## C1 Ge3 Pb1 Si3 (space group R3m, no. 160)
HSE12 results
volume: 20 Å³ per atom